{"compound": "MgZn2Te3", "space_group": "P3m1", "system": "(11-20) surface, 4.4 Å film", "method": "r2SCAN", "electron affinity [eV]": 2.81}
{"compound": "B2AsSb", "space_group": "P3m1, trigonal", "system": "(11-20) surface, 3.6 Å film", "method": "LAK", "electron affinity [eV]": 4.17}
{"compound": "yttrium niobate (YNbO4)", "space_group": "P2/c, monoclinic", "system": "(0 1 0) surface, 10.8 Å film", "method": "HSE06", "electron affinity [eV]": 3.36}
{"compound": "boron nitride (BN)", "system": "Ge substituting for B (GeB) in a sheet, 1 in 16", "method": "RPBE", "remark": "doubtful", "electron affinity [eV]": 3.92}
{"compound": "In2SeTe", "system": "2D slab", "method": "r2SCAN", "remark": "doubtful", "electron affinity [eV]": 4.15}
{"compound": "hafnium titanate (HfTiO4)", "space_group": "P21/m, monoclinic", "system": "(0 1 0) surface, 3.8 Å film", "method": "HSE06", "electron affinity [eV]": 2.87}
{"compound": "carbon (C)", "system": "F at a substitutional site (FC) in a sheet, under +3.2% of biaxial strain in its plane, 1 in 32", "method": "HSE03", "electron affinity [eV]": 4.38}
{"compound": "Zn2SO", "space_group": "P4/mmm", "system": "(110) surface, 4.7 Å film", "method": "PBEsol", "electron affinity [eV]": 4.46}
{"compound": "In2GaP2As", "space_group": "P3m1, trigonal", "system": "(11-20) surface, 8.2 Å film", "method": "LDA", "electron affinity [eV]": 4.09}
{"compound": "Al2PAs", "space_group": "P3m1, trigonal", "system": "(11-20) surface, 9.9 Å film", "method": "PBE", "electron affinity [eV]": 3.89}
{"compound": "In3As2Sb", "space_group": "P3m1, trigonal", "system": "(11-20) surface, 8.8 Å film", "method": "PBEsol", "electron affinity [eV]": 4.03}
{"compound": "BiSbTe3", "space_group": "P21/m, monoclinic", "system": "2D slab, 1 layer", "method": "PBEsol", "electron affinity [eV]": 4.33}
{"compound": "titanium orthosilicate (TiSiO4)", "space_group": "P2/c, monoclinic", "system": "(0 0 1) surface, 4.5 Å film", "method": "PBEsol", "electron affinity [eV]": 4.40}
{"compound": "rock-salt cesium chloride", "system": "(1 1 0) surface, 7.5 Å film", "method": "PBEsol", "electron affinity [eV]": 1.42}
{"compound": "phosphorus (P)", "system": "Sb at a substitutional site (SbP) in a sheet, under +0.8% of biaxial strain in its plane, 6.25% Sb", "method": "PBE", "remark": "doubtful", "electron affinity [eV]": 3.99}
{"compound": "theta-aluminum oxide", "system": "(1 0 0) surface, 22.9 Å film", "method": "AM05", "remark": "doubtful", "electron affinity [eV]": 3.50, "measured": "Al2O3 (phase not stated): electron affinity = 1 eV"}
{"compound": "cubic BAs", "space_group": "F-43m", "system": "(110) surface, 13.5 Å film", "method": "LAK", "electron affinity [eV]": 4.60}
{"compound": "GaAl2As2Sb", "space_group": "P3m1", "system": "(11-20) surface, 6.2 Å film", "method": "PBEsol", "electron affinity [eV]": 4.99}
{"compound": "anatase HfO2", "space_group": "I41/amd", "system": "(001) surface, 13.1 Å film", "method": "r2SCAN", "electron affinity [eV]": 2.03, "measured": "HfO2 (phase not stated): electron affinity = 2.5 eV"}
{"compound": "CdAs", "space_group": "Pbca, orthorhombic", "system": "(0 0 1) surface, 8.0 Å film", "method": "rev-vdW-DF2", "electron affinity [eV]": 4.09}
{"compound": "Sb4Se5S", "system": "2D slab", "method": "r2SCAN", "electron affinity [eV]": 4.53}
{"compound": "magnesia (MgO)", "system": "slab cut parallel to the (10-10) plane, about 14 Å thick, with Cd for the outermost Mg", "method": "LDA", "electron affinity [eV]": 4.41}
{"compound": "HfSSe", "system": "2D slab", "method": "HSE06@PBE", "electron affinity [eV]": 4.73}
{"compound": "niobium(V) oxide (Nb2O5)", "space_group": "Pmmn, orthorhombic", "system": "(0 1 0) surface, 12.9 Å film", "method": "PBEsol", "electron affinity [eV]": 4.58, "measured": "Nb2O5 (phase not stated): electron affinity = 4.25 eV (from conduction band minimum versus vacuum)"}